According to r2SCAN ΔSCF on r2SCAN+rVV10 geometries, a surface Cu atom (bonded to 9 Cu, and to Cl of the adsorbate; level with the adsorbate-free surface's top heavy atom; one of 3 alike) beside the adsorbed product of the step TaCl5 → TaCl4* + Cl* on clean Cu(111) (coverage 1.14 per nm²) (remark: its lab check passed, but had no case like this; the product may have lower forms) has a Cu 2p3/2 binding energy (referenced to the Fermi level, calibrated to one measured line) of 932.61 eV, a ΔBE(Cu 2p3/2) vs. the substrate peak of -0.19 eV, an initial-state contribution to the Cu 2p3/2 core-level shift relative to the substrate peak of -0.30 eV and a final-state relaxation term in BE(Cu 2p3/2) − BE(substrate Cu 2p3/2) of 0.11 eV.